First-principles data

When the (001) surface plane of Nb (niobium) (11.6 Å thick layer) is calculated with EAM (force field), the surface energy σ is 2.4 J/m2. In experiments on Nb (Im-3m), the mean surface energy is 2.1 J/m² (high temperature, printed temperature unit doubtful).

When the ordered Hf$_{0.5}$Zr$_{0.5}$O$_{2}$(010) surface in Pc, #7 (15.9 Å thick layer) is calculated with MACE-MPA-0 (machine-learned potential), the surface energy σ is 1.0 J/m2.

We ran PBEsol on the (100) surface of Ga3SbS4 in I4/mmm (10.8 Å film) and found that its surface energy σ is 0.3 J/m2.

We ran PBE on the Ga$_{3}$P$_{2}$Sb(010) surface in Imm2, #44 (12.2 Å thick layer) and found that its surface energy σ is 0.7 J/m2.

We ran PET-OMat-S (machine-learned potential) on the (001) surface of FeGa3 in P42/mnm (9.8 Å film) and found that its surface energy σ is 1.5 J/m2.

When the CoNiSi$_{2}$(010) surface in Pmc2$_{1}$, #26 (5.8 Å thick layer) is calculated with PBE, the surface energy σ is 2.9 J/m2.

We ran PBEsol on the AuInO$_{2}$(10-10) surface in R-3m, #166 (3.8 Å thick layer) and found that its surface energy σ is 1.2 J/m2.

We ran PBE+D3 on the KNa$_{2}$AuO$_{2}$(001) surface in Pnnm, #58 (7.9 Å thick layer) (remark: doubtful: it includes the strain energy of another functional's geometry) and found that its surface energy σ is 0.8 J/m2.

When the HgZnSeTe(11-20) surface in P3m1, #156 (6.4 Å thick layer) is calculated with r2SCAN, the surface energy σ is 0.1 J/m2.

When the (001) surface plane of KH (potassium hydride) in Fm-3m, #225 (5.6 Å thick layer) is calculated with r2SCAN+D3(BJ) (remark: doubtful: it includes the strain energy of another functional's geometry), the surface energy σ is 0.2 J/m2.

We ran PET-MAD-S 1.6 (machine-learned potential) on the (100) surface of ZrTiSi2 in Pmn21 (5.5 Å film) and found that its surface energy σ is 2.0 J/m2.

When the LiBC$_{5}$(010) surface in Amm2, #38 (11.5 Å thick layer) is calculated with PBE, the surface energy σ is 3.2 J/m2.

When the GeSi$_{3}$C$_{3}$Sn(11-20) surface in P3m1, #156 (8.4 Å thick layer) is calculated with PBEsol, the surface energy σ is 1.1 J/m2.

We ran MACE-MPA-0 (machine-learned potential) on the ordered Al$_{0.75}$In$_{0.25}$N(010) surface in Cm, #8 (4.8 Å thick layer) and found that its surface energy σ is 1.8 J/m2.

We ran PBE on the GaSn(10-10) surface in P6$_{3}$/mmc, #194 (11.5 Å thick layer) and found that its surface energy σ is 0.4 J/m2.

When the (110) surface plane of InN (indium nitride) in F-43m, #216 (10.6 Å thick layer) is calculated with PET-OMAD-S (machine-learned potential), the surface energy σ is 1.4 J/m2.